First-principles data

NaAlMo2O8 [C2/c]
functional: r²SCAN
isochoric specific heat at 298 K: 0.588 J/(g K)

K3(CO3)F [R-3c]
functional: r²SCAN
isochoric specific heat at 298 K: 0.784 J/(g K)

Re2SbO6 [C2/c], holes
functional: r2SCAN+SOC
remark: The undoped crystal's own electrons and holes change the coefficient by 10 μV/K or more up to 10²¹ per cm³ at 300 K, up to 10²¹ at 600 K and up to 10²¹ at 900 K, and the second set's often at heavier doping and lower temperature too. Those values, of which some even have their sign reversed, hang on the overlap, and on giving electrons and holes the same relaxation time. r2SCAN can close a real gap. HSE06 gives these bands no gap
Seebeck coefficient at 900 K (doping 1e+18 per cm³): -14 μV/K
Seebeck coefficient at 900 K (doping 1e+19 per cm³): -14 μV/K
Seebeck coefficient at 900 K (doping 1e+20 per cm³): -15 μV/K
Seebeck coefficient at 900 K (doping 1e+21 per cm³): -24 μV/K

Sb₄O₅F₂ [P2₁/c]
functional: r2SCAN+rVV10
remark: has imaginary modes
most imaginary phonon frequency: -96 cm-1
highest phonon frequency: 919 cm-1
highest longitudinal phonon frequency at gamma: 919 cm-1

alpha-Na₂MgPb
functional: r2SCAN+SOC
remark: The undoped crystal's own electrons and holes change the coefficient by 10 μV/K or more up to 10²⁰ per cm³ at 300 K, up to 10²⁰ at 600 K and up to 10²⁰ at 900 K, and the second set's often at heavier doping and lower temperature too. Those values, of which some even have their sign reversed, hang on the overlap, and on giving electrons and holes the same relaxation time. r2SCAN can close a real gap. HSE06 gives these bands no gap
undoped Seebeck coefficient (300 K): 1 μV/K
undoped Seebeck coefficient (600 K): -6 μV/K
undoped Seebeck coefficient (900 K): -25 μV/K

Pm₂O₃ [P3̄m1]
functional: r²SCAN
electron Frohlich coupling: 2.34
electron polaron binding: 153 meV
electron polaron mass: 1.2 m_e
hole Frohlich coupling: 3.13
hole polaron binding: 207 meV
hole polaron mass: 2.7 m_e

Mg₂GaPN₄ [Pmn2₁], p-type conduction
functional: r2SCAN+SOC
Seebeck coefficient at 900 K (doping 1e+18 per cm³): 768 μV/K
Seebeck coefficient at 900 K (doping 1e+19 per cm³): 569 μV/K
Seebeck coefficient at 900 K (doping 1e+20 per cm³): 371 μV/K
Seebeck coefficient at 900 K (doping 1e+21 per cm³): 175 μV/K

Mg₃Nb₂O₈ [C2/m], at 300 kelvin
functional: r²SCAN
lattice thermal conductivity: 11 W/(m K)
isotopically pure lattice thermal conductivity: 11 W/(m K)
lattice thermal conductivity in 100 nm grains: 6.5 W/(m K)
lattice thermal diffusivity: 4.1 mm²/s
isochoric heat capacity: 2.59 MJ/(m³ K)
heat capacity weighted anharmonic linewidth percent of frequency: 1.5